DFT results

- Rh$_2$LaB$_2$C (I4/mmm), r2SCAN-optimized geometry: r2SCAN + Boltzmann transport with a constant mean free path (remark: this method missed its lab check) effective carrier density derived from the magnitude of the averaged Hall coefficient at 295 K 3.23 ×10²² cm⁻³, Hall mobility per nm of mean free path at 295 K 1.33 cm² V⁻¹ s⁻¹
- A-type La$_2$O$_3$, atom: O with 6 La at 2.73 Å: r2SCAN ΔSCF (remark: such values missed their lab check) ΔE$_B$(O 1s) relative to the perfect-crystal O site average -0.26 eV
- gaseous IrF4: r2SCAN-D4//PBE0-D3(BJ) broken-symmetry (BS) doublet energy referenced to the quartet 53.1 kJ mol⁻¹
- dissociation step *CH$_3$C(CH$_2$)(CH$_3$)N → *CH$_3$C(CH$_3$)N + *CH$_2$ on the (321) facet of Mo: r2SCAN+rVV10//rev-vdW-DF2 (remark: not checked against measurements) reaction energy relative to isolated adsorbed species, without coadsorbate interactions 0.16 eV
- Al-substituted rutile TiO$_2$ (16-f.u. supercell, 2 Al_Ti, 1 oxygen vacancy), lowest arrangement found, (110) film at -2% biaxial strain, space group Fmm2, the ideal rutile cell's axes a ≤ b, single domain at 0 K and fixed strain: r2SCAN+rVV10 with PBEsol's Born charges and ε∞ (remark: this method missed its lab check; the rutile cell can't hold a distortion that may lower it; for one orientation of the dopants; the cell is polar, so this may be a frozen ferroelectric's response; undoped rutile TiO2 comes out much too soft) cross-plane relative permittivity ε$_r$ from the D–E chord between ±1 MV/cm 50.2, change in out-of-plane polarization from 0 to 1 MV/cm, for the stiffer sign of the field 3.42 μC/cm2, out-of-plane W$_{st}$ at 1 MV/cm (stiffer field polarity) 1.65 J/cm³
- 6-atom Cu cluster on bare bixbyite In2O3(111), lowest-energy isomer identified, without surface reaction: HSE06+D3(BJ)//r2SCAN+rVV10 (remark: the same calculation in r2SCAN+rVV10 missed its lab check) island binding energy per atom with respect to well-separated adatoms (> 0 if bound) 0.26 eV, binding energy per atom relative to free atoms (positive = bound) 2.56 eV
- Si_ad on Al$_3$Sc(111) (mixed Al/Sc termination), most favorable site, 1.1 Si atoms nm⁻²: RPBE on rescaled rev-vdW-DF2 geometries (remark: the same calculation in rev-vdW-DF2 missed its lab check on pure metals) adsorption energy (Si taken from solid Si, negative if exothermic) -0.35 eV
- low-density a-InGaZnO$_4$ (ρ = 5.53 g/cm³), O atom (bonded to 1 In, 1 Ga and 2 Zn; 2.88 Å from the defect) at interstitial H (charge -1; as a hydroxyl; nearest metals Zn at 2.3 Å, In at 2.6 Å, Zn at 2.9 Å, In at 2.9 Å and Ga at 2.9 Å): HSE06 on r2SCAN geometries (remark: such values missed their lab check; a learned potential made the glass; metals trap two of the electrons, and in HSE06 such forms are almost never as stable as charge +1; the sign means little, as η is near 1) oxygen-17 quadrupolar coupling C_Q 4.22 MHz
- gas-phase dissociation Si(OH)(OtBu)3⁺ → Si(OtBu)3 + OH⁺: ωB97M-V//ωB97X-D3(BJ) (remark: not checked against measurements) ΔE$_{diss}$(0 K) 9.97 eV
- t-ZrO$_2$ (space group P42/nmc) co-doped with 6.25% Gd and 3.12% Ge on cation sites plus 1.56% compensating V_O per O site, cell and ions relaxed to zero stress, single Zr$_{29}$Gd$_2$GeO$_{63}$ SQS cell: HSE06 on r2SCAN+rVV10 geometries (remark: not checked against measurements; 4f levels left out) calculated VBM–CBM gap (counting any defect levels) 5.69 eV
- NiSi (Pnma), MnP-type, b < a < c, uniaxial compression along [010], all other stress components relaxed: DFT-r2SCAN initial modulus of elasticity 95 GPa
- reaction Ru(CH2CHCH2)2(cod)* → Ru(cyclo[CCH2CH2CHCHCH2CH2CH])(CH2CHCH2)2* + H* on Ru(0001), cod: 1,5-cyclooctadiene: rev-vdW-DF2 (remark: this method missed its lab check; it probably has a faster way to split) forward barrier E$_a$,fwd, referenced to the adsorbed reactant 0.70 eV, transition-state energy referenced to the vapour-phase reactant -0.77 eV
- Mo(N(CH3)2)(NH3) adsorbed on Mo/N-terminated β-Mo2N(001): r2SCAN+rVV10//rev-vdW-DF2 (remark: the same calculation in rev-vdW-DF2 missed its lab check) formation energy (reference phases: Mo(s), CH$_4$(g), NH$_3$(g), H$_2$(g)) 1.08 eV
- In-Ga-O in the amorphous phase (In:Ga at. ratio 1:1), Ga atom (bonded to 4 O; 3.54 Å from the defect) at an O vacancy holding one H (charge +1; as H on metal; the missing O was bonded to 3 In; nearest metals In at 2.0 Å, In at 2.2 Å, In at 2.5 Å, Ga at 3.4 Å and In at 3.4 Å): HSE06 on r2SCAN geometries (remark: such values missed their lab check; a learned potential made the glass) ⁷¹Ga NMR quadrupolar coupling parameter C_Q 27.9 MHz
- gaseous MoOCp2: ωB97X-D3(BJ) permanent dipole moment 2.94 D
- In-Ga-Zn oxide (amorphous, 2:2:1 metal atomic ratio), O atom (bonded to 3 In and 1 Ga at 1.93 to 2.29 Å), defect-free, melt-quenched sample 1: DFT-r2SCAN (remark: such values missed their lab check; a learned potential made the glass) oxygen-17 quadrupolar coupling C_Q 3.05 MHz, η (EFG) 0.71
- diamond cubic Si (Fd-3m), Li on Si's site: r2SCAN with HSE06 band edges (remark: such peaks were too low in GaN) peak photon energy emitted if hole capture by the -1 charge state is radiative 0.61 eV
- gas-phase dissociative electron attachment e⁻ + Me2SO2 → CH3SO2CH2 + H⁻, parent molecule: dimethyl sulfone: PBE0-D3(BJ)//ωB97X-D3(BJ) (remark: not checked against measurements) 0 K thermochemical limit for the reaction 3.71 eV
- C interstitial near SiO$_2$ on polar-face 4H-SiC, 6.8 Å into the 4H-SiC from interface 1, the Si face, (0001), of 4H-SiC against SiO$_2$, bonded to 1 C + 2 Si at charge +2, bonded to 1 C + 3 Si at charge -2: TASK (remark: one site in one model; the same calculation in HSE06 missed its lab check) effective correlation energy U_eff at charge state 0 0.78 eV, effective correlation energy U_eff at charge state -1 0.21 eV
- reaction cyclo[CH(SiI)CHCHCHCH]* → (Cp)* + SiI* on Si-terminated NbSi$_2$(10$\bar{1}$2): harmonic transition-state theory on r2SCAN+rVV10//rev-vdW-DF2 (remark: the same calculation in rev-vdW-DF2 missed its lab check on barriers; a pose with a barely broken bond is lower; the barrier may be too low, as DFT didn't follow the whole path) log10 of the reverse rate coefficient in s⁻¹ per surface site at 300 °C, for unit coverages of the reacting species 4.2
- the reaction SiF2N(CH3)2* → N(CH3)2* + SiF2* on Ni-terminated δ-Ni2Si(100) (axes b < a < c): r2SCAN+rVV10//rev-vdW-DF2 (remark: the same calculation in rev-vdW-DF2 missed its lab check) forward barrier E$_a$,fwd, referenced to the adsorbed reactant 1.39 eV
- α-cristobalite SiO2(101) with 4.9 single silanols per nm², surface O atom (bonded to Si, and to Si of the adsorbate; 0.3 Å below the adsorbate-free surface's top heavy atom) beside the adsorbed product of the step O-SiMe3* + SiH2Cl2 → O-SiH2Cl* + SiMe3Cl (earlier: SiMe3(NMe2) binds at O-H and loses NMe2 as HNMe2), coverage 0.61 per nm²: PBEsol ΔSCF on r2SCAN+rVV10 geometries (remark: its lab check passed, but had no case like this; the product may have lower forms) O 1s BE (vs. E$_{vac}$ of the adsorbate-free surface, one-point calibration to experiment) 538.19 eV, O 1s binding energy shift relative to the substrate peak 0.25 eV
- (0001)-oriented α-Al$_2$O$_3$ with a hydroxylated surface (15.3 bridging OH sites/nm²), ordered monolayer of the aminosilane C10H17NSi (O-H* + R-SiMe2(NMe2) → O-SiMe2R* + HNMe2, R = phenyl): optB88-vdW on rev-vdW-DF2 geometries (remark: not checked against measurements; a small difference, which magnifies errors) reaction energy per additional molecule as coverage goes from 2.04 to 2.56 nm⁻² (negative if favourable) 0.8 eV
- gaseous RhI, name: rhodium monoiodide: B2GP-PLYP-D3(BJ)//ωB97X-D3(BJ) (remark: not checked against measurements; probably a little low, as the bonds to iodine come out too short) anion vertical electron detachment energy (VEDE) 1.67 eV
- reconstructed, F-bearing fluorinated monoclinic ZrO$_2$($\bar{1}$11) surface with 0.8 HF adsorbed per nm², removal of one surface atom as ZrF4(g), cell area 1.33 nm²: r2SCAN+rVV10 (remark: not checked against measurements; a rebuilt layer, which a real surface needn't reach; an upper bound) lowest-energy removal cost among the sites examined, any ligands taken off the surface 2.75 eV
- In-Ga-Zn oxide (amorphous, 1:3:2 metal atomic ratio), O atom (bonded to 2 In, 1 Ga and 1 Zn; 3.76 Å from the defect) at interstitial H (charge -1; as a hydroxyl; nearest metals Zn at 2.4 Å, In at 2.7 Å, In at 2.8 Å, Ga at 2.8 Å and Ga at 3.0 Å): DFT-r2SCAN (remark: not checked against measurements; a learned potential made the glass; it may ionize in a larger cell; metals trap two of the electrons, and in HSE06 such forms are almost never as stable as charge +1; without the cell's charged background, about 0.2 eV higher per unit of positive charge; with the core hole its sign may differ) O 1s binding energy shift in the initial-state approximation, relative to the O mean in the pristine film -0.18 eV, O 1s BE shift (initial state only, same atom, defective minus pristine) -0.40 eV
- monoclinic HfO2 (P21/c), Al on Hf's site next to N on O's site, charge +3, at a 3-fold site of O, C1 symmetry, local vibrational mode: the 2nd highest of 2, an asymmetric O-N-O stretch: RPBE at r2SCAN's lattice (remark: its lab check passed, but had no case like this) harmonic vibrational frequency 938 cm⁻¹
- the reaction CH3OH* → CH2OH* + H* on Rh(111) precovered with 6.0 Cl per nm², 1.01 nm² cell: rev-vdW-DF2 d(C–H) at the transition state for the bond being cleaved 1.53 Å, imaginary frequency of the transition state (magnitude, rigid slab) 900 cm⁻¹, net QTAIM charge on the adsorbate in the transition state 0.08 e, E$_{ZPE}$(TS) − E$_{ZPE}$(IS) -0.18 eV
- reaction Cu(acac)2* + O* → Cu(acac)* + CH3C(O)2CHC(CH3)O* on Cu(111), acac: acetylacetonate: r2SCAN+rVV10//rev-vdW-DF2 (remark: the same calculation in rev-vdW-DF2 missed its lab check; the saddle is only one stage's, and another may be higher; DFT didn't follow the whole path) activation energy E$_a$ (reference: reactants adsorbed separately) 0.74 eV
- gaseous InC9F6H16NO2 in the saturated vapor over solid In2(C7H10F6NO2)2(Me)4 (C7H10F6NO2 has SMILES COCCNCC([O-])(C(F)(F)F)C(F)(F)F), molecular crystal, space group P21/c, 2 formula units per primitive cell: r2SCAN+rVV10//rev-vdW-DF2 (remark: the same calculation in rev-vdW-DF2 missed its lab check on differences between like compounds; melting and decomposition are ignored) molar fraction at a saturation vapour pressure of 1 Torr 0.99
- bare W(110), reacted trisilylamine (split into H8NSi3 (on W) and H (on W)), coverage 0.88 per nm²: r2SCAN on r2SCAN+rVV10 geometries (remark: other products may be lower) WF after adsorption 4.56 eV
- gaseous tBu-amd, name: the neutral radical of the N,N'-di-tert-butylacetamidinato ligand: ωB97X-D3(BJ) zero-point energy correction 8.107 eV